First-principles data

## pristine W(110), surface W atom (bonded to 10 W, and to O of the adsorbate; 0.1 Å above the adsorbate-free surface's top heavy atom; one of 3 alike) beside reacted NO (split into N (on W) and O (on W)), coverage 0.88 per nm²
r2SCAN ΔSCF on r2SCAN+rVV10 geometries results
remark: its lab check passed, but had no case like this; other products may be lower
core-level W 4f7/2 binding energy (from the Fermi level, calibrated to one measured line): 31.53 eV
core-level W 4f7/2 binding-energy shift (relative to the substrate's own line): 0.14 eV
initial-state part of the W 4f7/2 shift (relative to the substrate's own line): 0.28 eV
final-state (screening) part of the W 4f7/2 shift (relative to the substrate's own line): -0.14 eV